Computed values

compound & symmetry & functional & result \\
\hline
TmPtP & P-6m2 & r2SCAN & electric field gradient (EFG) V$_{zz}$ at phosphorus nuclei -4.33 ×10²¹ V/m²; quadrupole asymmetry parameter for phosphorus 0.00 \\
CaCoIn$_{4}$ & Cmcm & r2SCAN & electric field gradient (EFG) V$_{zz}$ at calcium nuclei 1.64 ×10²¹ V/m²; quadrupole asymmetry parameter for calcium 0.04; magnitude of the Ca quadrupole coupling constant 1.62 MHz; highest pure quadrupole resonance frequency of calcium 0.346 MHz; electric field gradient (EFG) V$_{zz}$ at cobalt nuclei 4.90 ×10²¹ V/m²; quadrupole asymmetry parameter for cobalt 0.92 \\
Ta$_{3}$RuB$_{7}$ & Cmcm & r2SCAN & electric field gradient (EFG) V$_{zz}$ at ruthenium nuclei -3.82 ×10²¹ V/m²; quadrupole asymmetry parameter for ruthenium 0.86; magnitude of the Ru quadrupole coupling constant 42.5 MHz; highest pure quadrupole resonance frequency of ruthenium 11.5 MHz \\
CaLaZn10 & Pmmm & r2SCAN & electric field gradient (EFG) V$_{zz}$ at calcium nuclei 1.00 ×10²¹ V/m²; quadrupole asymmetry parameter for calcium 0.09; magnitude of the Ca quadrupole coupling constant 0.983 MHz; highest pure quadrupole resonance frequency of calcium 0.211 MHz; electric field gradient (EFG) V$_{zz}$ at lanthanum nuclei -1.06 ×10²¹ V/m²; quadrupole asymmetry parameter for lanthanum 0.84 \\
NbV$_{2}$Ga$_{3}$ & Cmmm & r2SCAN & electric field gradient (EFG) V$_{zz}$ at niobium nuclei 5.18 ×10²¹ V/m²; quadrupole asymmetry parameter for niobium 0.00; magnitude of the Nb quadrupole coupling constant 40.1 MHz; highest pure quadrupole resonance frequency of niobium 6.68 MHz; electric field gradient (EFG) V$_{zz}$ at vanadium nuclei 3.70 ×10²¹ V/m²; quadrupole asymmetry parameter for vanadium 0.31 \\
SrCaCuSb2 & Cmc21 & r²SCAN+rVV10 & electric field gradient (EFG) V$_{zz}$ at strontium nuclei 4.25 ×10²¹ V/m²; quadrupole asymmetry parameter for strontium 0.36; magnitude of the Sr quadrupole coupling constant 31.3 MHz; highest pure quadrupole resonance frequency of strontium 5.17 MHz; electric field gradient (EFG) V$_{zz}$ at calcium nuclei -0.85 ×10²¹ V/m²; quadrupole asymmetry parameter for calcium 0.77 \\
Y$_{2}$TiAlN & P4/mmm & r2SCAN & electric field gradient (EFG) V$_{zz}$ at aluminum nuclei -0.71 ×10²¹ V/m²; quadrupole asymmetry parameter for aluminum 0.00; magnitude of the Al quadrupole coupling constant 2.53 MHz; highest pure quadrupole resonance frequency of aluminum 0.760 MHz; electric field gradient (EFG) V$_{zz}$ at nitrogen nuclei -2.63 ×10²¹ V/m²; quadrupole asymmetry parameter for nitrogen 0.00 \\
SrPt$_{2}$Cu$_{3}$ & P6/mmm & r2SCAN & electric field gradient (EFG) V$_{zz}$ at strontium nuclei 11.5 ×10²¹ V/m²; quadrupole asymmetry parameter for strontium 0.00; magnitude of the Sr quadrupole coupling constant 84.8 MHz; highest pure quadrupole resonance frequency of strontium 14.1 MHz; electric field gradient (EFG) V$_{zz}$ at copper nuclei 5.49 ×10²¹ V/m²; quadrupole asymmetry parameter for copper 0.11 \\
La$_{2}$Pd$_{3}$AuZn$_{4}$ & P-4m2 & r2SCAN & electric field gradient (EFG) V$_{zz}$ at lanthanum nuclei -1.19 ×10²¹ V/m²; quadrupole asymmetry parameter for lanthanum 0.88; magnitude of the La quadrupole coupling constant 5.92 MHz; highest pure quadrupole resonance frequency of lanthanum 1.16 MHz \\
CaMg$_{30}$MnO$_{32}$ & P4/mmm & r²SCAN+U & electric field gradient (EFG) V$_{zz}$ at calcium nuclei 0.21 ×10²¹ V/m²; quadrupole asymmetry parameter for calcium 0.00; magnitude of the Ca quadrupole coupling constant 0.207 MHz; highest pure quadrupole resonance frequency of calcium 0.044 MHz; electric field gradient (EFG) V$_{zz}$ at manganese nuclei 0.78 ×10²¹ V/m²; quadrupole asymmetry parameter for manganese 0.00 \\
Pd$_{6}$Sn$_{2}$Sb & P-62m & r2SCAN & electric field gradient (EFG) V$_{zz}$ at tin nuclei 16.0 ×10²¹ V/m²; quadrupole asymmetry parameter for tin 0.00; electric field gradient (EFG) V$_{zz}$ at antimony nuclei 11.3 ×10²¹ V/m²; quadrupole asymmetry parameter for antimony 0.00; magnitude of the Sb quadrupole coupling constant 148 MHz; highest pure quadrupole resonance frequency of antimony 44.5 MHz \\
Mg$_{2}$In$_{2}$Se$_{5}$ & P-3m1 & r²SCAN+rVV10 & electric field gradient (EFG) V$_{zz}$ at magnesium nuclei 0.23 ×10²¹ V/m²; quadrupole asymmetry parameter for magnesium 0.00; magnitude of the Mg quadrupole coupling constant 1.09 MHz; highest pure quadrupole resonance frequency of magnesium 0.327 MHz; electric field gradient (EFG) V$_{zz}$ at indium nuclei -10.3 ×10²¹ V/m²; quadrupole asymmetry parameter for indium 0.00 \\
Sr2AuZnN & P21/m & r2SCAN & electric field gradient (EFG) V$_{zz}$ at zinc nuclei -15.3 ×10²¹ V/m²; quadrupole asymmetry parameter for zinc 0.38; magnitude of the Zn quadrupole coupling constant 45.1 MHz; highest pure quadrupole resonance frequency of zinc 13.2 MHz; electric field gradient (EFG) V$_{zz}$ at nitrogen nuclei 2.23 ×10²¹ V/m²; quadrupole asymmetry parameter for nitrogen 0.11 \\
Y$_{6}$SbS$_{4}$ & Cmcm & r2SCAN & electric field gradient (EFG) V$_{zz}$ at antimony nuclei -14.1 ×10²¹ V/m²; quadrupole asymmetry parameter for antimony 0.68; magnitude of the Sb quadrupole coupling constant 185 MHz; highest pure quadrupole resonance frequency of antimony 51.5 MHz \\
Nb$_{2}$ZnIn & I4/mmm & r2SCAN & electric field gradient (EFG) V$_{zz}$ at niobium nuclei 5.43 ×10²¹ V/m²; quadrupole asymmetry parameter for niobium 0.00; magnitude of the Nb quadrupole coupling constant 42.0 MHz; highest pure quadrupole resonance frequency of niobium 7.00 MHz; electric field gradient (EFG) V$_{zz}$ at zinc nuclei -6.27 ×10²¹ V/m²; quadrupole asymmetry parameter for zinc 0.00 \\
Y$_{4}$CON$_{2}$ & I4/mmm & r2SCAN & electric field gradient (EFG) V$_{zz}$ at nitrogen nuclei 0.18 ×10²¹ V/m²; quadrupole asymmetry parameter for nitrogen 0.00; magnitude of the N quadrupole coupling constant 0.091 MHz; highest pure quadrupole resonance frequency of nitrogen 0.068 MHz \\